First-principles data

[DD-PBE0 on HSE06 geometries] 3C-SiC, Co-on-Si substitution (Co_Si), 3C polytype, charge -1, spin 2, about D2d symmetry, nucleus: C with 4 Si at 1.87 to 1.89 Å, 4.77 Å from the atom with the most spin, mean of 8 alike: carbon-13 contact hyperfine coupling = 2.64 MHz, dipolar ¹³C hyperfine coupling constant T (A∥ = a_iso + 2T) = 0.53 MHz, N↑ − N↓ in the atom's Voronoi cell = 0.016 electrons
[r²SCAN on HSE06 geometries] diamond (C), O–vacancy defect pair (O_C–V_C), charge +1, spin 1/2, about Cs symmetry, nucleus: C with 4 C at 1.54 to 1.56 Å, 2.43 Å from the atom with the most spin, mean of 2 alike (remark: may be spin-contaminated; in a test radical the isotropic part was over 25% off the all-electron value): carbon-13 contact hyperfine coupling = 31.7 MHz, dipolar ¹³C hyperfine coupling constant T (A∥ = a_iso + 2T) = 4.75 MHz